When hafnium phosphide (Hf3P) (I-4) is calculated with DFT (r2SCAN), the volume is 19.0 Å³ per atom.
We ran DFT-PBEsol on titanium molybdenum carbide (TiMo2C2) (Cmc2_1) and found that its volume is 11.3 Å³ per atom.